Formula; Space group; System; Functional; Remark; Result
Ru; P63/mmc; decohesion at a (0001) layer of calcium atoms substituting for ruthenium, Γ_Ca = 3.95 nm⁻² (1 per 4 primitive 2D cells), cell charge q = 0, cleaved between atomic planes spaced by 2.13 Å; PBEsol on rescaled r2SCAN geometries; not checked against measurements; "change in work of separation per Ca solute atom vs. the undoped crystal, without surface relaxation -1.62 eV; maximum traction under rigid separation (estimated at the r2SCAN peak-traction opening) 34.0 GPa; relative change in peak traction compared with the pure crystal, estimated at the r2SCAN peak opening -19.3 %"
Cu; Fm-3m; decohesion at a (111) layer of calcium atoms substituting for copper, Γ_Ca = 4.52 nm⁻² (1 per 4 primitive 2D cells), cell charge q = 0, cleaved between atomic planes spaced by 2.06 Å; r2SCAN; not checked against measurements; "change in work of separation per Ca solute atom vs. the undoped crystal, without surface relaxation -0.86 eV; maximum traction under rigid separation 16.9 GPa; change in peak cohesive stress (σ_max − σ_max,pure)/σ_max,pure -24.1 %"